RPBE predicts that diffusion of the interstitial H along the Σ3 (111)[1-10] symmetric tilt grain boundary in fluorite NiSi2 (remark: not checked against measurements) has a ΔE_seg (reference: same defect in bulk NiSi2, negative = segregation favored) of -1.38 eV.